Computed values

With DD-PBE0 on HSE06 geometries, we obtain for the Ge–S complex (Ge_Al–S_N) in aluminum nitride (charge +1, spin 1/2, about Cs symmetry, nucleus: Ge with 3 N at 1.90 to 1.91 Å and 1 S at 2.34 Å, part of the defect and with the most spin) (remark: this charge is never the stable one) a quadrupole coupling eQVzz/h of ⁷³Ge of 7.50 MHz and a net spin on the atom (in its Voronoi cell) of 0.343 electrons.